Computed values

amorphous In-Ga-Zn-O (In:Ga:Zn = 2:1:1), O atom (bonded to 2 In and 1 Ga; 3.81 Å from the defect) at an O vacancy (charge 0; the missing O was bonded to 2 In and 1 Ga; nearest metals In at 1.6 Å, In at 1.8 Å, In at 2.7 Å, Ga at 2.8 Å and Ga at 3.4 Å) by r2SCAN (remark: such values missed their lab check; a learned potential made the glass) → C_Q(¹⁷O) 4.59 MHz, η (EFG) 0.11
low-density amorphous structure of InGaZnO₄ at 5.24 grams per cubic centimetre, O atom (bonded to 1 In and 2 Ga at 1.83 to 2.17 Å), quenched structure 7, no defects by r2SCAN (remark: such values missed their lab check; a learned potential made the glass; the sign means little, as η is near 1) → C_Q(¹⁷O) 4.89 MHz, η (EFG) 0.95
amorphous In-Ga-Zn oxide (In:Ga:Zn = 1:1:2), O atom (bonded to 1 In and 2 Zn at 1.94 to 2.17 Å), defect-free, quenched sample 1 by r2SCAN (remark: such values missed their lab check; a learned potential made the glass) → C_Q(¹⁷O) 4.36 MHz, η (EFG) 0.17
amorphous gallium-zinc oxide (5:1 Ga:Zn), O atom (bonded to 3 Ga and 1 Zn; 3.23 Å from the defect) at interstitial H (charge -1; as H on metal; nearest metals Zn at 1.7 Å, Ga at 1.7 Å, Zn at 3.1 Å, Ga at 3.2 Å and Zn at 3.2 Å) by r2SCAN (remark: such values missed their lab check; a learned potential made the glass; usually not the lowest form at this charge; includes a lasting rearrangement of the glass) → C_Q(¹⁷O) -2.14 MHz, η (EFG) 0.87
amorphous Ga-Zn oxide (Ga:Zn = 1:5), O atom (of a hydroxyl; neighbours Zn at 1.97 Å (which has 4 O), Zn at 2.05 Å (4 O), Zn at 2.06 Å (4 O); H at 0.980 Å; 0.98 Å from the defect) at interstitial H (charge -1; as a hydroxyl; nearest metals Zn at 2.5 Å, Zn at 2.6 Å, Zn at 2.7 Å, Zn at 3.0 Å and Zn at 3.0 Å) by HSE06 on r2SCAN geometries (remark: such values missed their lab check; a learned potential made the glass; it may ionize in a larger cell; metals trap two of the electrons, and in HSE06 such forms are almost never as stable as charge +1) → C_Q(¹⁷O) -5.63 MHz, η (EFG) 0.29